Crystal & Symmetry & Case & Theory & Magnetic moment of Mn [μB] \\
\hline
Ti3SiC2 & P63/mmc & Mn on C's site & RPBE on r2SCAN geometries & 0.44 \\